* the gas-phase reaction NbCp(CO)4 → Nb(CO)4 + Cp: a collision-limit estimate on CCSD(T)//PBE0-D3(BJ) with Lindemann falloff (remark: not checked against measurements) log10 of the upper limit to the rate constant in s⁻¹ at 300 °C in 100 Pa of N$_2$ -21.8
* gas-phase reaction SiI2 → SiI + I: a collision-limit estimate on ωB97M-V//PBE0-D3(BJ) with Lindemann falloff (remark: not checked against measurements) log10 of the upper limit to the rate constant in s⁻¹ at 300 °C in 100 Pa of N$_2$ -14.3
* gas-phase reaction BHI2 → BI2 + H: a collision-limit estimate on ωB97M(2)//PBE0-D3(BJ) with Lindemann falloff (remark: not checked against measurements) log10 of the upper limit to the rate constant in s⁻¹ at 300 °C in 100 Pa of N$_2$ -25.9
* gas-phase reaction SiCl3OH → SiCl3O + H: a collision-limit estimate on PBE0-D3(BJ) with Lindemann falloff (remark: not checked against measurements) log10 of the upper limit to the rate constant in s⁻¹ at 300 °C in 100 Pa of N$_2$ -28.6